Within r2SCAN molecular dynamics, the recoil ejection of TiO from the surface of bare TiN(100) modified by 2:1 O-for-N replacement (11.2/nm²) (collective kick of the TiO unit (shared ligands in) along the surface normal, outward, 4 Ti–O and 2 O–Ti bonds to the surface, Ti at −0.44 Å relative to the highest atom, 0.71 nm² cell, 0 K, one 11.08 eV trajectory) is found to have a magnetization integrated over the atomic spheres of the TiO at 111.62 fs of 1.10 μ_B, a magnetization integrated over the atomic spheres of the TiO at 148.1 fs of 1.15 μ_B and a magnetization integrated over the atomic spheres of the TiO at 190.21 fs of 1.17 μ_B.